Simulation summary

Si–Si bond rupture in aqueous medium with HF2⁻ as the etching species (silicon represented by the cluster SiH(SiH3)2–SiH3), 6 further explicit waters, etchant at 1 mol/L, an alternative to the lowest path found, associative path by ωB97M-V/C-PCM//B3LYP-D4 (remark: this method missed its lab check) -> ΔG‡ at 25 °C (maximum rise in G from the reactants or any prior minimum) 134.3 kJ/mol
HF2⁻ etching of the Si-H bond of the SiH2(CH3)-H cluster (model for H-rich SiC or SiCO) in water, 3 further explicit waters, etchant at 1 mol/L, an alternative to the lowest path found, direct path with no adduct by ωB97M-V/C-PCM//B3LYP-D4 (remark: this method missed its lab check) -> ΔG‡ at 25 °C (maximum rise in G from the reactants or any prior minimum) 94.8 kJ/mol
wet-chemical oxidation of the Si-Si bond in the silicon model cluster SiH3-SiH3 by aqueous H2O2, 1 further explicit water, etchant at 1 mol/L, one-step oxidation by ωB97M-V/C-PCM//B3LYP-D4 (remark: this method missed its lab check) -> ΔG‡ at 25 °C (maximum rise in G from the reactants or any prior minimum) 143.9 kJ/mol, log10 of the per-bond transition state theory rate in s⁻¹ at 25 °C in 1 M etchant -12.4
the aqueous cleavage of the Si-O bond of SiF2-O in the ring SiF2O(SiH2O) (a cluster model of strained SiO2) by H3PO4, 3 further explicit waters, etchant at 1 mol/L, associative path by ωB97M-V/C-PCM//B3LYP-D4 (remark: this method missed its lab check) -> ΔG‡ at 25 °C (maximum rise in G from the reactants or any prior minimum) 45.8 kJ/mol, log10 of the per-bond transition state theory rate in s⁻¹ at 25 °C in 1 M etchant 4.8
the aqueous oxidation of the Si-C bond of Si(OH)F2-CH2SiH3 (a cluster model of SiC or SiCO) by H2O2 with F⁻, 3 further explicit waters, etchant at 1 mol/L, its parts already together, multistep oxidation by LC-ωPBE-D3(BJ)/SMD//B3LYP-D4 (remark: this method missed its lab check) -> ΔG‡ at 25 °C (maximum rise in G from the reactants or any prior minimum) 147.3 kJ/mol, log10 of the Eyring rate constant per bond (s⁻¹) at 25 °C and 1 M preassociated etchant -13.0
HF-induced splitting of Si(OH)3-Ge(GeH3)3 (SiGe model cluster) at its Si–Ge bond under aqueous conditions, 3 further explicit waters, etchant at 1 mol/L, associative path by ωB97M-V/SMD//B3LYP-D4 (remark: this method missed its lab check; ωB97M-V's barriers for Ge and SiGe are far above those from measured etch rates) -> ΔG‡ at 25 °C (maximum rise in G from the reactants or any prior minimum) 48.3 kJ/mol, log10 of the per-bond transition state theory rate in s⁻¹ at 25 °C in 1 M etchant 4.3, log_10 of the per-bond second-order Eyring rate constant (M⁻¹ s⁻¹) at 25 °C in the dilute limit 4.3
aqueous oxidation of the Si-H bond of SiH2(GeH3)-H (a SiGe cluster model) by peracetic acid with HF, 3 further explicit waters, etchant at 1 mol/L, its parts already together, multistep oxidation by ωB97M-V/C-PCM//B3LYP-D4 (remark: this method missed its lab check) -> ΔG‡ at 25 °C (maximum rise in G from the reactants or any prior minimum) 146.8 kJ/mol, log10 of the Eyring rate constant per bond (s⁻¹) at 25 °C and 1 M preassociated etchant -12.9
the aqueous cleavage of the W-O bond of WO2(OH)-OWO2OH (a cluster model of WO3) by HF2⁻, 1 further explicit water, etchant at 1 mol/L, an alternative to the lowest path found, direct path with no adduct by r²SCAN-D4/SMD//B3LYP-D4 (remark: this method missed its lab check; the metal has fewer neighbors than in many solids, so may react far more easily than its film; the metal may hold too few waters; with so few waters the barrier may be far off; ωB97M-V's barriers on metals are below measured ones; forms with a further bridge, which can be much lower, were left out) -> ΔG‡ at 25 °C (maximum rise in G from the reactants or any prior minimum) 13.3 kJ/mol
aqueous-phase oxidation of Si(OH)-Si at its Si-Si bond (corner site, H-passivated Si10 cluster, (111) model) by H2O2 with HCl, 3 further explicit waters, etchant at 1 mol/L, its parts already together, multistep oxidation by LC-ωPBE-D3(BJ)/SMD//B3LYP-D4 (remark: this method missed its lab check) -> ΔG‡ at 25 °C (maximum rise in G from the reactants or any prior minimum) 135.5 kJ/mol, log10 of the Eyring rate constant per bond (s⁻¹) at 25 °C and 1 M preassociated etchant -11.0
aqueous-phase rupture of the Hf–N linkage in HfF3-NHHf(OH)3, a molecular model of surface-oxidised hafnium nitride, by HF together with H3O⁺, 3 further explicit waters, etchant at 1 mol/L, its parts already together, a path on which the metal first binds the new group by LC-ωPBE-D3(BJ)/SMD//B3LYP-D4 (remark: this method missed its lab check; the metal has fewer neighbors than in many solids, so may react far more easily than its film; the metal may hold too few waters; ωB97M-V's barriers on metals are below measured ones; forms with a further bridge, which can be much lower, were left out) -> ΔG‡ at 25 °C (maximum rise in G from the reactants or any prior minimum) 56.0 kJ/mol, log10 of the Eyring rate constant per bond (s⁻¹) at 25 °C and 1 M preassociated etchant 3.0
Si–F bond cleavage in Si(OH)3-F via acid hydrolysis with H3O⁺ in water, 1 further explicit water, etchant at 1 mol/L, associative path by LC-ωPBE-D3(BJ)/SMD//B3LYP-D4 (remark: this method missed its lab check; with so few waters the barrier may be far off) -> ΔG‡ at 25 °C (maximum rise in G from the reactants or any prior minimum) 114.3 kJ/mol, log10 of the per-bond transition state theory rate in s⁻¹ at 25 °C in 1 M etchant -7.2
oxidative attack by peroxyacetic acid on the Si–H bond of SiH(OH)2-H in aqueous medium, 3 further explicit waters, etchant at 1 mol/L, multistep oxidation by LC-ωPBE-D3(BJ)/SMD//B3LYP-D4 (remark: this method missed its lab check) -> ΔG‡ at 25 °C (maximum rise in G from the reactants or any prior minimum) 113.9 kJ/mol, log10 of the per-bond transition state theory rate in s⁻¹ at 25 °C in 1 M etchant -7.2